NbBa<sub>2</sub>O<sub>4</sub> in I4/mmm, tetragonal was studied in PBEsol, where its ΔH<sub>f</sub> equals -2.91 eV atom⁻¹.
SrCa4MgS6 in C2/m was studied in MS-PBEl (remark: doubtful: it includes the strain energy of another functional's geometry), where its ΔH<sub>f</sub> equals -2.05 eV atom⁻¹.
Within PET-OMAD-S (machine-learned potential), HfSi<sub>6</sub>CGe<sub>6</sub> in Cm, monoclinic is found to have a ΔH<sub>f</sub> of 0.16 eV atom⁻¹.
Within RPA@PBEsol, GaMn<sub>2</sub>WB<sub>4</sub> in Pmmm, orthorhombic (remark: doubtful: it includes the strain energy of another functional's geometry) is found to have a ΔH<sub>f</sub> of -0.25 eV atom⁻¹.
Within LDA, LaTiSc<sub>2</sub>O<sub>6</sub> in R3, rhombohedral (remark: doubtful: it includes the strain energy of another functional's geometry) is found to have a ΔH<sub>f</sub> of -3.59 eV atom⁻¹.
Within RPA@r2SCAN, strontium dichloride (SrCl<sub>2</sub>) in P6<sub>3</sub>/mmc, hexagonal is found to have a ΔH<sub>f</sub> of -2.68 eV atom⁻¹. Experiment gives SrCl2 (cubic, Fm-3m) a formation enthalpy of -828.9 kJ/mol (298 K).
Within BEEF-vdW, Pt<sub>3</sub>Co<sub>7</sub>Fe<sub>2</sub> in Cm, monoclinic (remark: doubtful: it includes the strain energy of another functional's geometry) is found to have a ΔH<sub>f</sub> of 0.00 eV atom⁻¹.
Within LDA, Ag<sub>5</sub>Pt<sub>3</sub> in P4/mmm, tetragonal is found to have a ΔH<sub>f</sub> of 0.00 eV atom⁻¹.
Within r2SCAN, TaTi<sub>5</sub> in Amm2, orthorhombic is found to have a ΔH<sub>f</sub> of 0.06 eV atom⁻¹.
Within rev-vdW-DF2, CIAs in Pmmn, orthorhombic is found to have a ΔH<sub>f</sub> of 1.06 eV atom⁻¹.
CuMnYP<sub>2</sub> in I-4m2, tetragonal was studied in SevenNet-0 (machine-learned potential) (remark: not the ground state), where its ΔH<sub>f</sub> equals -0.82 eV atom⁻¹.
Within r2SCAN+rVV10, NiFeSe in P-3m1, trigonal (remark: doubtful) is found to have a ΔH<sub>f</sub> of -0.16 eV atom⁻¹.
Sn<sub>2</sub>MgSb<sub>2</sub> in R-3m, rhombohedral was studied in PET-MAD-S 1.6 (machine-learned potential), where its ΔH<sub>f</sub> equals -0.12 eV atom⁻¹.
Within PBEsol, InFeCe<sub>3</sub> in Pm-3m, cubic is found to have a ΔH<sub>f</sub> of -0.18 eV atom⁻¹.
Within r2SCAN+rVV10, Al<sub>2</sub>Sc<sub>2</sub>YN<sub>5</sub> in I4/mmm, tetragonal (remark: doubtful: it includes the strain energy of another functional's geometry) is found to have a ΔH<sub>f</sub> of -1.66 eV atom⁻¹.
Ni<sub>7</sub>PtGe<sub>4</sub> in P-3m1, trigonal was studied in SevenNet-0 (machine-learned potential), where its ΔH<sub>f</sub> equals -0.31 eV atom⁻¹.
Within r2SCAN, Ni<sub>2</sub>Pt<sub>2</sub>PdMn in P2/m, monoclinic (remark: doubtful: it includes the strain energy of another functional's geometry) is found to have a ΔH<sub>f</sub> of -0.20 eV atom⁻¹.
Cu<sub>4</sub>CoZr in F-43m, cubic was studied in PBEsol, where its ΔH<sub>f</sub> equals -0.07 eV atom⁻¹.
Within PBEsol, TaGaBa<sub>4</sub>O<sub>8</sub> in Cmmm, orthorhombic is found to have a ΔH<sub>f</sub> of -2.85 eV atom⁻¹.
VHf<sub>3</sub>S<sub>2</sub>Se<sub>6</sub> in P3m1, trigonal was studied in PET-OMat-S (machine-learned potential) (remark: doubtful: it includes the strain energy of another functional's geometry), where its ΔH<sub>f</sub> equals -1.17 eV atom⁻¹.
Within r2SCAN, NiPdYBaO<sub>5</sub> in P4mm, tetragonal is found to have a ΔH<sub>f</sub> of -2.14 eV atom⁻¹.
Within vdW-DF-C09, PtSn<sub>2</sub>Te<sub>6</sub> in P-3m1, trigonal is found to have a ΔH<sub>f</sub> of -0.20 eV atom⁻¹.
lithium indate (LiInO<sub>2</sub>) in R-3m, rhombohedral was studied in LDA, where its ΔH<sub>f</sub> equals -1.87 eV atom⁻¹.
Within LDA, Sn<sub>4</sub>Cd<sub>4</sub>Se<sub>7</sub>Te in Pmm2, orthorhombic (remark: doubtful: it includes the strain energy of another functional's geometry) is found to have a ΔH<sub>f</sub> of -0.27 eV atom⁻¹.
Within MS-PBEl, PdCoRhV in Pmmm, orthorhombic (remark: doubtful: it includes the strain energy of another functional's geometry) is found to have a ΔH<sub>f</sub> of -0.30 eV atom⁻¹.
ZrY<sub>2</sub>P<sub>3</sub> in P-3m1, trigonal was studied in HSE06 (remark: doubtful: it includes the strain energy of another functional's geometry), where its ΔH<sub>f</sub> equals -1.74 eV atom⁻¹.
FeMn<sub>3</sub>Pt<sub>4</sub> in I4/mmm, tetragonal was studied in r2SCAN-L (remark: not the ground state; doubtful: it includes the strain energy of another functional's geometry), where its ΔH<sub>f</sub> equals -0.35 eV atom⁻¹.
Al<sub>2</sub>CoIr<sub>2</sub>FeMn<sub>2</sub> in P-4m2, tetragonal was studied in PET-OMat-S (machine-learned potential), where its ΔH<sub>f</sub> equals -0.45 eV atom⁻¹.
Within r2SCAN+rVV10, PtHfSe<sub>2</sub>Te<sub>2</sub> in P-3m1, trigonal is found to have a ΔH<sub>f</sub> of -0.69 eV atom⁻¹.
Within RPA@r2SCAN, NiTl<sub>2</sub>H<sub>4</sub> in I4/mmm, tetragonal is found to have a ΔH<sub>f</sub> of 0.32 eV atom⁻¹.
Ge<sub>2</sub>CuS<sub>3</sub> in P-3m1, trigonal was studied in LDA, where its ΔH<sub>f</sub> equals -0.38 eV atom⁻¹.
MgRuBa<sub>2</sub>N in P4/mmm, tetragonal was studied in r2SCAN+SOC, where its ΔH<sub>f</sub> equals -0.23 eV atom⁻¹.